Relaxed structures from a DFT study of B on Ga's site at the threading edge (a-type) dislocation in GaN (P63mc)

They can include metastable forms and reference structures, such as a clean host or a free molecule. Learned potentials proposed many of the starting structures, and made any amorphous part.

The defect in the dipole's cell (BGa339N340, charge -2), relaxed in r2SCAN:
680
Lattice="27.1054 0 -0.0001 1.511 27.6512 -0.0001 0 0 10.3674" pbc="T T T"
Ga 19.521 1.529 0
Ga 16.195 1.598 0.002
Ga 22.851 1.58 0
Ga 26.237 1.745 0.002
Ga 12.821 1.773 0.004
Ga 2.55 1.941 0.003
Ga 9.424 1.958 0.005
Ga 5.992 2.132 0.002
Ga 17.887 4.283 0.001
Ga 21.16 4.269 0
Ga 14.601 4.382 0
Ga 11.267 4.549 -0.001
Ga 4.117 4.739 0.005
Ga 7.867 4.76 0.006
Ga 19.526 7.014 -0.001
Ga 16.343 7.076 0
Ga 13.175 7.209 0
Ga 10.048 7.404 0.002
Ga 17.984 9.818 0.001
Ga 14.918 9.944 0.004
Ga 27.194 10.041 0
Ga 11.903 10.132 0.005
Ga 8.973 10.415 0.002
Ga 16.501 12.693 0
Ga 13.51 12.899 0.003
Ga 10.534 13.123 0.006
Ga 4.455 13.262 0.002
Ga 7.519 13.283 0.005
Ga 12.085 15.863 0.006
Ga 2.903 15.969 0.001
Ga 9.052 16.012 0.008
Ga 5.975 16.051 0.006
Ga 13.685 18.611 0.006
Ga 10.616 18.748 0.01
Ga 4.393 18.794 0.005
Ga 7.511 18.815 0.008
Ga 15.429 21.32 0.005
Ga 2.717 21.499 0.003
Ga 12.275 21.463 0.009
Ga 5.909 21.565 0.006
Ga 9.1 21.551 0.008
Ga 17.495 23.893 0.003
Ga 14.111 24.101 0.006
Ga 27.973 24.116 0.001
Ga 10.79 24.244 0.006
Ga 4.209 24.256 0.003
Ga 7.503 24.298 0.005
Ga 19.346 26.456 0
Ga 26.134 26.645 0.003
Ga 15.931 26.663 0.006
Ga 2.445 26.851 0.003
Ga 12.542 26.855 0.006
Ga 5.834 27.006 0.004
Ga 9.169 27.007 0.005
N 17.986 9.827 1.947
N 21.08 9.787 1.943
N 24.169 9.862 1.942
N 27.209 10.051 1.943
N 3.037 10.37 1.927
N 8.946 10.416 1.931
N 5.991 10.647 1.907
N 19.541 12.588 1.931
N 22.577 12.597 1.926
N 16.512 12.71 1.941
N 25.582 12.782 1.933
N 13.516 12.916 1.948
N 1.442 13.059 1.935
N 10.539 13.133 1.945
N 4.443 13.287 1.934
N 7.532 13.31 1.936
N 18.063 15.44 1.923
N 21.069 15.353 1.893
N 24.019 15.501 1.904
N 15.092 15.689 1.943
N 26.987 15.774 1.929
N 12.092 15.88 1.949
N 2.897 15.984 1.939
N 9.063 16.028 1.947
N 5.978 16.064 1.945
N 19.631 18.124 1.863
N 16.709 18.447 1.934
N 22.507 18.366 1.91
N 25.402 18.482 1.897
N 1.31 18.695 1.939
N 4.399 18.801 1.948
N 18.63 21.131 1.938
N 26.626 21.348 1.942
N 19.523 1.51 1.967
N 16.197 1.577 1.969
N 22.85 1.555 1.967
N 26.239 1.714 1.968
N 12.816 1.752 1.97
N 2.556 1.916 1.971
N 9.417 1.938 1.972
N 5.991 2.1 1.978
N 17.887 4.271 1.963
N 21.163 4.255 1.962
N 24.464 4.327 1.963
N 14.594 4.37 1.966
N 0.721 4.49 1.967
N 11.245 4.54 1.969
N 4.163 4.711 1.976
N 7.817 4.734 1.978
N 19.527 7.01 1.955
N 22.731 7.029 1.955
N 16.331 7.076 1.958
N 25.949 7.141 1.956
N 13.128 7.212 1.961
N 2.087 7.356 1.956
N 9.897 7.414 1.959
N 5.211 7.795 1.957
N 6.781 7.807 1.958
N 14.913 9.955 1.951
N 11.884 10.144 1.951
N 13.683 18.627 1.95
N 7.516 18.822 1.952
N 10.621 18.76 1.953
N 23.322 20.921 1.954
N 15.44 21.325 1.956
N 2.713 21.493 1.954
N 9.103 21.549 1.959
N 12.281 21.464 1.959
N 5.911 21.561 1.957
N 21.019 23.571 1.976
N 24.544 23.804 1.961
N 17.478 23.873 1.971
N 14.101 24.082 1.967
N 27.977 24.084 1.962
N 4.211 24.237 1.963
N 10.789 24.23 1.966
N 7.504 24.285 1.965
N 19.35 26.43 1.974
N 22.711 26.42 1.97
N 15.927 26.639 1.971
N 26.129 26.602 1.968
N 2.446 26.82 1.966
N 12.539 26.832 1.969
N 5.831 26.983 1.97
N 9.171 26.986 1.971
Ga 21.1 17.164 2.547
Ga 17.854 0.64 2.593
Ga 21.19 0.63 2.592
Ga 14.472 0.822 2.597
Ga 24.571 0.791 2.594
Ga 0.882 1 2.597
Ga 11.081 1.015 2.599
Ga 4.304 1.181 2.595
Ga 7.676 1.186 2.596
Ga 16.224 3.426 2.595
Ga 19.522 3.359 2.594
Ga 22.824 3.403 2.593
Ga 12.887 3.59 2.597
Ga 26.174 3.553 2.595
Ga 2.475 3.754 2.6
Ga 9.5 3.777 2.602
Ga 5.992 3.976 2.602
Ga 17.915 6.117 2.595
Ga 21.135 6.1 2.593
Ga 14.696 6.216 2.596
Ga 24.367 6.17 2.593
Ga 0.52 6.329 2.593
Ga 11.456 6.38 2.596
Ga 3.813 6.533 2.596
Ga 8.179 6.558 2.599
Ga 16.414 8.923 2.597
Ga 19.525 8.854 2.594
Ga 22.649 8.873 2.593
Ga 25.752 8.982 2.595
Ga 13.333 9.059 2.6
Ga 1.697 9.186 2.599
Ga 10.298 9.248 2.602
Ga 4.612 9.552 2.595
Ga 7.381 9.57 2.596
Ga 21.064 11.625 2.586
Ga 17.997 11.67 2.591
Ga 24.13 11.702 2.587
Ga 14.958 11.805 2.597
Ga 27.148 11.901 2.59
Ga 11.957 12 2.598
Ga 3.009 12.194 2.594
Ga 8.98 12.24 2.599
Ga 5.992 12.405 2.597
Ga 19.545 14.423 2.578
Ga 22.58 14.425 2.574
Ga 16.518 14.553 2.591
Ga 25.576 14.626 2.58
Ga 13.539 14.771 2.595
Ga 1.442 14.894 2.588
Ga 10.538 14.969 2.599
Ga 4.452 15.094 2.597
Ga 7.514 15.116 2.6
Ga 18.089 17.262 2.577
Ga 24.025 17.323 2.551
Ga 15.147 17.543 2.592
Ga 26.955 17.613 2.58
Ga 12.12 17.72 2.598
Ga 2.875 17.81 2.594
Ga 5.961 17.887 2.598
Ga 9.057 17.854 2.6
B 22.694 19.694 2.638
Ga 16.928 20.279 2.595
Ga 25.15 20.283 2.578
Ga 1.154 20.516 2.592
Ga 13.823 20.46 2.6
Ga 4.327 20.628 2.595
Ga 10.674 20.591 2.598
Ga 7.505 20.651 2.597
Ga 22.874 22.78 2.583
Ga 19.13 22.888 2.606
Ga 15.727 23.131 2.599
Ga 26.337 23.141 2.592
Ga 2.577 23.316 2.592
Ga 12.411 23.291 2.596
Ga 5.868 23.392 2.595
Ga 9.135 23.382 2.596
Ga 21.033 25.476 2.589
Ga 17.588 25.7 2.596
Ga 24.454 25.652 2.588
Ga 14.191 25.907 2.598
Ga 27.887 25.905 2.594
Ga 4.169 26.071 2.595
Ga 7.502 26.124 2.595
Ga 10.827 26.066 2.597
Ga 19.727 19.799 2.704
N 22.54 19.744 4.03
N 21.036 17.053 4.444
N 17.917 6.12 4.548
N 21.128 6.105 4.547
N 14.718 6.215 4.549
N 24.344 6.174 4.546
N 0.443 6.32 4.543
N 11.539 6.367 4.547
N 3.56 6.492 4.525
N 8.441 6.515 4.527
N 19.521 8.842 4.538
N 16.412 8.906 4.541
N 22.643 8.86 4.536
N 13.347 9.039 4.542
N 25.739 8.965 4.535
N 1.663 9.161 4.534
N 10.338 9.223 4.539
N 4.542 9.535 4.507
N 7.457 9.553 4.509
N 17.98 11.638 4.531
N 21.061 11.6 4.525
N 24.141 11.674 4.525
N 14.943 11.777 4.538
N 27.165 11.871 4.53
N 11.948 11.974 4.541
N 3.01 12.184 4.525
N 8.984 12.23 4.531
N 5.995 12.366 4.517
N 19.515 14.368 4.509
N 22.593 14.382 4.505
N 16.489 14.517 4.528
N 25.61 14.579 4.516
N 13.517 14.742 4.539
N 1.461 14.876 4.527
N 10.525 14.952 4.539
N 4.465 15.073 4.531
N 7.507 15.096 4.534
N 18.049 17.224 4.501
N 24.061 17.244 4.467
N 15.121 17.514 4.537
N 26.969 17.595 4.522
N 12.103 17.702 4.544
N 2.886 17.795 4.535
N 9.047 17.841 4.544
N 5.962 17.876 4.541
N 19.802 19.851 4.505
N 16.907 20.275 4.537
N 25.185 20.311 4.515
N 1.174 20.519 4.542
N 4.333 20.63 4.547
N 7.503 20.652 4.55
N 22.884 22.925 4.535
N 17.847 0.676 4.562
N 21.193 0.669 4.56
N 24.579 0.838 4.557
N 14.467 0.856 4.561
N 0.885 1.037 4.56
N 11.079 1.044 4.563
N 4.311 1.218 4.566
N 7.671 1.22 4.567
N 16.222 3.446 4.557
N 19.52 3.38 4.556
N 22.824 3.426 4.555
N 12.892 3.608 4.558
N 26.17 3.578 4.556
N 2.465 3.771 4.564
N 9.513 3.79 4.566
N 5.994 4.037 4.578
N 13.806 20.455 4.551
N 10.664 20.589 4.551
N 19.145 22.945 4.568
N 15.728 23.156 4.564
N 26.339 23.184 4.555
N 2.581 23.34 4.554
N 12.407 23.309 4.559
N 5.869 23.409 4.555
N 9.133 23.396 4.557
N 21.027 25.533 4.567
N 17.583 25.747 4.562
N 24.47 25.728 4.554
N 14.186 25.941 4.562
N 27.893 25.95 4.557
N 4.175 26.104 4.56
N 7.502 26.148 4.56
N 10.82 26.095 4.562
Ga 22.459 18.149 5.049
Ga 4.886 7.713 5.091
Ga 7.112 7.731 5.093
Ga 23.4 21.078 5.054
Ga 19.521 1.529 5.184
Ga 16.194 1.599 5.186
Ga 22.851 1.58 5.184
Ga 26.237 1.744 5.185
Ga 12.821 1.773 5.188
Ga 2.55 1.94 5.187
Ga 9.424 1.957 5.189
Ga 5.992 2.132 5.185
Ga 17.887 4.284 5.184
Ga 21.16 4.269 5.183
Ga 24.456 4.344 5.182
Ga 14.601 4.382 5.184
Ga 0.7 4.505 5.181
Ga 11.268 4.549 5.183
Ga 4.116 4.738 5.188
Ga 7.867 4.759 5.19
Ga 19.526 7.014 5.183
Ga 22.716 7.035 5.182
Ga 16.343 7.077 5.184
Ga 25.903 7.144 5.18
Ga 13.175 7.21 5.183
Ga 1.941 7.349 5.182
Ga 10.048 7.404 5.185
Ga 17.983 9.819 5.184
Ga 21.077 9.784 5.182
Ga 14.919 9.946 5.187
Ga 24.163 9.857 5.182
Ga 27.193 10.042 5.184
Ga 11.903 10.132 5.189
Ga 3.013 10.371 5.182
Ga 8.973 10.415 5.185
Ga 5.992 10.573 5.173
Ga 19.53 12.571 5.177
Ga 22.581 12.586 5.175
Ga 16.504 12.698 5.184
Ga 25.593 12.765 5.177
Ga 13.511 12.9 5.187
Ga 1.446 13.053 5.181
Ga 10.534 13.123 5.189
Ga 4.455 13.262 5.186
Ga 7.52 13.283 5.189
Ga 21.05 15.309 5.164
Ga 18.052 15.433 5.177
Ga 24.038 15.471 5.17
Ga 15.085 15.671 5.183
Ga 26.99 15.764 5.173
Ga 12.085 15.863 5.19
Ga 2.903 15.969 5.185
Ga 9.052 16.012 5.192
Ga 5.975 16.051 5.19
Ga 19.623 18.127 5.176
Ga 16.718 18.43 5.179
Ga 25.363 18.475 5.165
Ga 13.687 18.609 5.191
Ga 1.298 18.682 5.184
Ga 10.618 18.748 5.194
Ga 4.393 18.794 5.19
Ga 7.511 18.814 5.192
Ga 18.644 21.099 5.189
Ga 15.455 21.309 5.197
Ga 26.621 21.346 5.193
Ga 2.707 21.496 5.187
Ga 9.102 21.55 5.191
Ga 12.285 21.461 5.193
Ga 5.907 21.564 5.19
Ga 21.015 23.624 5.195
Ga 17.496 23.895 5.197
Ga 24.549 23.877 5.186
Ga 14.114 24.096 5.192
Ga 27.967 24.109 5.186
Ga 10.792 24.243 5.19
Ga 4.206 24.254 5.187
Ga 7.503 24.297 5.189
Ga 19.345 26.458 5.184
Ga 22.712 26.45 5.181
Ga 26.132 26.644 5.184
Ga 15.932 26.663 5.19
Ga 2.443 26.848 5.187
Ga 12.543 26.853 5.19
Ga 5.833 27.005 5.187
Ga 9.169 27.006 5.188
N 22.487 18.135 6.947
N 23.515 21.162 6.979
N 19.521 1.517 7.15
N 17.886 4.273 7.147
N 21.162 4.257 7.146
N 24.465 4.33 7.147
N 14.592 4.371 7.149
N 19.527 7.009 7.139
N 22.731 7.029 7.138
N 16.329 7.074 7.141
N 25.95 7.141 7.139
N 13.127 7.211 7.144
N 2.089 7.357 7.139
N 9.896 7.414 7.143
N 5.212 7.795 7.14
N 6.781 7.807 7.141
N 17.983 9.82 7.13
N 21.08 9.784 7.126
N 24.17 9.859 7.126
N 14.911 9.952 7.134
N 27.211 10.049 7.126
N 11.883 10.143 7.135
N 3.037 10.37 7.111
N 8.946 10.416 7.114
N 5.991 10.647 7.09
N 19.532 12.572 7.114
N 22.577 12.589 7.109
N 16.505 12.703 7.124
N 25.587 12.774 7.116
N 13.512 12.914 7.132
N 1.442 13.06 7.12
N 10.537 13.132 7.128
N 4.443 13.287 7.117
N 7.531 13.31 7.12
N 21.045 15.313 7.086
N 18.043 15.43 7.107
N 24.032 15.482 7.099
N 15.081 15.686 7.128
N 26.988 15.778 7.113
N 12.086 15.878 7.132
N 2.897 15.985 7.123
N 9.06 16.028 7.131
N 5.977 16.064 7.129
N 19.572 18.102 7.069
N 16.681 18.447 7.121
N 25.382 18.499 7.105
N 13.669 18.626 7.134
N 1.307 18.694 7.123
N 4.397 18.801 7.132
N 7.513 18.822 7.136
N 10.615 18.76 7.137
N 18.515 21.161 7.103
N 15.423 21.318 7.14
N 26.635 21.349 7.134
N 2.716 21.494 7.136
N 9.1 21.55 7.142
N 12.273 21.464 7.142
N 5.911 21.562 7.14
N 27.984 24.092 7.144
N 4.213 24.238 7.147
N 10.787 24.231 7.15
N 7.504 24.286 7.149
N 26.143 26.627 7.149
N 2.449 26.824 7.15
N 16.194 1.581 7.153
N 22.852 1.562 7.151
N 26.244 1.723 7.15
N 12.814 1.754 7.153
N 2.557 1.918 7.154
N 9.416 1.938 7.156
N 5.991 2.101 7.162
N 0.723 4.493 7.15
N 11.244 4.54 7.153
N 4.164 4.711 7.16
N 7.817 4.734 7.162
N 21.024 23.606 7.169
N 17.469 23.892 7.158
N 24.579 23.882 7.15
N 14.098 24.083 7.151
N 19.345 26.442 7.157
N 22.713 26.437 7.154
N 15.923 26.645 7.154
N 12.538 26.833 7.153
N 5.832 26.984 7.154
N 9.171 26.986 7.155
Ga 22.151 19.963 7.637
Ga 21.059 17.142 7.717
Ga 23.984 17.336 7.747
Ga 19.884 19.95 7.743
Ga 17.852 0.647 7.777
Ga 21.188 0.641 7.776
Ga 14.47 0.826 7.781
Ga 24.579 0.807 7.778
Ga 0.884 1.004 7.781
Ga 11.08 1.016 7.783
Ga 4.305 1.182 7.779
Ga 7.676 1.186 7.78
Ga 16.223 3.428 7.779
Ga 19.521 3.363 7.778
Ga 22.825 3.407 7.777
Ga 12.885 3.591 7.781
Ga 26.177 3.558 7.779
Ga 2.476 3.755 7.784
Ga 9.5 3.778 7.785
Ga 5.992 3.976 7.786
Ga 17.914 6.118 7.778
Ga 21.134 6.101 7.777
Ga 14.694 6.215 7.779
Ga 24.368 6.172 7.776
Ga 0.522 6.33 7.777
Ga 11.455 6.38 7.78
Ga 3.814 6.534 7.78
Ga 8.179 6.558 7.783
Ga 16.411 8.92 7.781
Ga 19.524 8.853 7.777
Ga 22.649 8.872 7.776
Ga 25.753 8.981 7.778
Ga 13.331 9.057 7.784
Ga 1.698 9.185 7.782
Ga 10.297 9.248 7.786
Ga 4.612 9.552 7.779
Ga 7.381 9.57 7.779
Ga 21.062 11.623 7.769
Ga 17.99 11.662 7.775
Ga 24.131 11.7 7.77
Ga 14.953 11.801 7.78
Ga 27.151 11.897 7.774
Ga 11.954 11.998 7.782
Ga 3.009 12.195 7.778
Ga 8.979 12.239 7.782
Ga 5.992 12.404 7.781
Ga 19.523 14.406 7.761
Ga 22.579 14.422 7.754
Ga 16.507 14.547 7.774
Ga 25.581 14.619 7.764
Ga 13.531 14.769 7.779
Ga 1.441 14.898 7.773
Ga 10.535 14.967 7.783
Ga 4.451 15.094 7.781
Ga 7.512 15.116 7.784
Ga 18.068 17.268 7.774
Ga 15.132 17.541 7.778
Ga 26.941 17.622 7.764
Ga 12.112 17.719 7.783
Ga 2.871 17.81 7.778
Ga 5.959 17.886 7.782
Ga 9.053 17.853 7.784
Ga 16.936 20.275 7.798
Ga 25.091 20.319 7.774
Ga 1.151 20.519 7.774
Ga 13.816 20.461 7.781
Ga 4.327 20.629 7.778
Ga 10.67 20.591 7.781
Ga 7.503 20.651 7.78
Ga 22.923 22.85 7.756
Ga 19.116 22.872 7.785
Ga 15.726 23.124 7.776
Ga 26.342 23.148 7.769
Ga 2.578 23.316 7.774
Ga 12.41 23.29 7.778
Ga 5.869 23.392 7.778
Ga 9.135 23.382 7.779
Ga 21.028 25.493 7.773
Ga 17.585 25.709 7.781
Ga 24.472 25.698 7.777
Ga 14.19 25.908 7.781
Ga 27.89 25.912 7.777
Ga 4.17 26.072 7.778
Ga 7.502 26.125 7.779
Ga 10.826 26.067 7.78
N 22.523 19.784 9.443
N 19.663 19.818 9.601
N 17.847 0.676 9.747
N 21.192 0.669 9.745
N 24.581 0.841 9.743
N 14.467 0.857 9.745
N 0.887 1.04 9.744
N 11.078 1.046 9.747
N 4.311 1.219 9.75
N 16.222 3.446 9.741
N 19.52 3.38 9.74
N 22.824 3.427 9.739
N 12.892 3.609 9.742
N 26.17 3.579 9.74
N 2.466 3.772 9.748
N 9.512 3.791 9.75
N 17.917 6.12 9.732
N 21.128 6.104 9.731
N 14.717 6.215 9.733
N 24.344 6.174 9.73
N 0.443 6.32 9.727
N 11.538 6.367 9.73
N 3.561 6.493 9.709
N 8.441 6.515 9.711
N 19.521 8.841 9.722
N 16.412 8.905 9.725
N 22.644 8.859 9.72
N 13.346 9.038 9.726
N 25.74 8.964 9.719
N 1.664 9.161 9.718
N 10.338 9.223 9.723
N 4.542 9.535 9.691
N 7.457 9.553 9.693
N 17.98 11.637 9.716
N 21.061 11.597 9.709
N 24.141 11.672 9.71
N 14.941 11.774 9.722
N 27.166 11.869 9.714
N 11.947 11.974 9.725
N 3.01 12.184 9.709
N 8.984 12.23 9.715
N 5.995 12.366 9.701
N 19.516 14.365 9.696
N 22.592 14.376 9.686
N 16.483 14.508 9.713
N 25.615 14.574 9.701
N 13.515 14.741 9.724
N 1.46 14.878 9.711
N 10.524 14.951 9.723
N 4.464 15.073 9.715
N 7.506 15.096 9.718
N 21.067 17.071 9.655
N 18.034 17.201 9.699
N 24.04 17.245 9.682
N 15.117 17.514 9.723
N 26.967 17.599 9.703
N 12.101 17.702 9.729
N 2.886 17.795 9.72
N 9.045 17.84 9.728
N 5.962 17.876 9.725
N 16.868 20.286 9.741
N 25.203 20.347 9.724
N 1.193 20.521 9.726
N 13.787 20.457 9.735
N 4.34 20.631 9.73
N 10.658 20.589 9.735
N 7.503 20.652 9.733
N 22.908 22.917 9.745
N 15.722 23.162 9.745
N 26.352 23.199 9.736
N 2.585 23.343 9.738
N 12.404 23.311 9.743
N 5.871 23.41 9.739
N 9.132 23.397 9.741
N 17.582 25.749 9.749
N 24.474 25.737 9.746
N 14.184 25.944 9.745
N 27.897 25.956 9.741
N 4.177 26.106 9.743
N 7.502 26.149 9.744
N 10.82 26.096 9.746
N 7.671 1.221 9.751
N 5.994 4.038 9.761
N 19.139 22.942 9.752
N 21.028 25.533 9.753
Ga 4.886 7.713 10.275
Ga 7.112 7.731 10.277
Ga 21.054 15.318 10.331
Ga 24.038 15.467 10.334
Ga 19.616 18.147 10.291
Ga 22.465 18.209 10.307
Ga 25.352 18.495 10.315
Ga 24.456 4.344 10.366
Ga 0.701 4.506 10.365
Ga 22.716 7.034 10.365
Ga 25.904 7.144 10.364
Ga 1.941 7.349 10.366
Ga 21.077 9.783 10.365
Ga 24.163 9.856 10.365
Ga 3.012 10.372 10.366
Ga 5.992 10.573 10.357
Ga 19.532 12.569 10.361
Ga 22.581 12.585 10.356
Ga 25.594 12.762 10.36
Ga 1.446 13.055 10.363
Ga 18.048 15.42 10.356
Ga 15.086 15.672 10.365
Ga 26.987 15.77 10.353
Ga 16.722 18.437 10.35
Ga 1.296 18.683 10.364
Ga 18.642 21.084 10.352
Ga 23.388 21.055 10.35
Ga 26.647 21.361 10.358
Ga 21.02 23.616 10.359
Ga 24.556 23.875 10.358
Ga 22.712 26.449 10.364
